Calculated properties

Crystal & Case & Theory & Remark & Reaction barrier height [eV] & ΔE$_{overall}$ (maximum of later-state minus earlier-state energy, incl. desorption) [eV] \\
\hline
(100)-oriented Si$_{0.5}$Ge$_{0.5}$ with a 2×1 surface whose dimer atoms each carry one H & etch step (*Si)GeH3 → *SiH + GeH2(g) (GeH2 leaving; once the site has reacted with 2 H2), site: Ge, initial bonds (Å): H 1.53, H 1.53, H 1.54, Si 2.39, bonds broken: 1.53 and 2.39 Å, cell area: 1.22 nm² & r2SCAN+rVV10 & this method missed its lab check on barriers; a lower path may exist; one random arrangement of the alloy; the products lie above the transition state; the saddle covers only part of the step & 1.30 & 2.08 \\